Computed values

compound  symmetry  functional  ρ [g/cc]  formation energy with respect to competing phases [meV/atom]  energy of cohesion [eV/atom]
Cu2InGaSe4  I-4  r2SCAN+rVV10  5.70  4  3.64